- hydroxylated (0001) surface of wurtzite ZnO with 5.6 bridging OH groups per nm², C atom (bonded to O and 2 C) of intact adsorbed acetylacetone (enol), adsorbate coverage of 0.92 per nm²: r2SCAN+rVV10 (remark: the slab has an unscreened polarization field; at best metastable, as a reacted form is lower; a bond of the surface opens) r(C-O) 1.28 Å, smallest bonded C–C distance 1.42 Å, maximum C–C bond length 1.50 Å, Δz above the uppermost heavy atom of the adsorbate-free surface 1.2 Å